Computed values

Calculations on the Be_B-Be_B complex in hexagonal boron nitride (at the measured lattice, charge -1, spin 1/2, about C2 symmetry, nucleus: B with 3 N at 1.41 to 1.44 Å, 1.41 Å from the atom with the most spin) with r2SCAN on HSE06 geometries (remark: in a test radical the isotropic part was over 25% off the all-electron value) yield an isotropic hyperfine parameter a for ¹¹B of -27.0 MHz and a ¹¹B anisotropic hyperfine constant b (A∥ = a + 2b) of 3.10 MHz.